| crystal | space group | system | theory | result | experiment |
|---|---|---|---|---|---|
| orthorhombic La2AlAs | Cmcm, #63 | - | r²SCAN | density 5.15 g/cm³; energy above competing phases 55 meV/atom; cohesive energy 4.68 eV/atom; states at Fermi level 0.68 per eV per atom | - |
| K2Ag3I5 | P3m1 | - | r²SCAN+rVV10 | density 4.54 g/cm³; cohesive energy 2.63 eV/atom | - |
| orthorhombic LuPt | Pnma, #62 | - | r²SCAN | density 14.85 g/cm³; cohesive energy 6.39 eV/atom; states at Fermi level 0.519 per eV per atom | - |
| NbNI | P4/nmm | - | r²SCAN+D4 | density 5.07 g/cm³; states at Fermi level 0.57 per eV per atom | - |
| rhombohedral Ti3SnB4 | R-3m, #166 | - | r²SCAN | density 5.65 g/cm³; energy above competing phases 50 meV/atom; cohesive energy 6.14 eV/atom; states at Fermi level 0.41 per eV per atom | - |
| hexagonal SmRu2 | P6/mmm, #191 | - | PBE | density 9.05 g/cm³; energy above competing phases 202 meV/atom; states at Fermi level 1.07 per eV per atom | - |
| Rb3AuO2 | P42/mnm | - | r²SCAN+rVV10 | density 5.47 g/cm³; energy above competing phases 12 meV/atom; cohesive energy 3.13 eV/atom | - |
| ZrBe2 | Fd-3m | - | r²SCAN | density 4.54 g/cm³; cohesive energy 4.54 eV/atom; states at Fermi level 0.33 per eV per atom | ZrBe2 (P6/mmm): density 4.429 g/cm³ (X-ray density) |
| cubic NaMgF3 | Im-3, #204 | - | r²SCAN | density 3.06 g/cm³; energy above competing phases 13 meV/atom; cohesive energy 4.58 eV/atom | NaMgF3 (neighborite, Pnma): density 3.03 g/cm³ |
| TaVOs2 | Fm-3m | - | PBE | density 16.86 g/cm³; energy above competing phases 64 meV/atom; cohesive energy 7.77 eV/atom; states at Fermi level 1.29 per eV per atom | - |
| hexagonal SrEuSe2 | P6_3mc, #186 | - | r²SCAN | density 5.46 g/cm³; energy above competing phases 60 meV/atom; cohesive energy 4.55 eV/atom | - |
| tetragonal CuNiO2 | I4_1/amd, #141 | - | r²SCAN+U | density 6.82 g/cm³; energy above competing phases 94 meV/atom | - |
| rhombohedral Hf3(BO3)4 | R-3, #148 | - | PBE | density 5.21 g/cm³; energy above competing phases 111 meV/atom; cohesive energy 7.08 eV/atom | - |
| Si | I-42d | no spin | PBE | density 2.32 g/cm³; cohesive energy 4.23 eV/atom | Si (Fd-3m): density 2329 kg/m³ (293 K); Si (diamond, Fd-3m): cohesive energy 456 kJ/mol |
| tetragonal AgFeSiO4 | I-4, #82 | - | r²SCAN+rVV10 | density 4.41 g/cm³; cohesive energy 5.34 eV/atom | - |
| Na2CeO3 | Cmmm | no spin | r²SCAN | density 4.38 g/cm³; cohesive energy 5.10 eV/atom | - |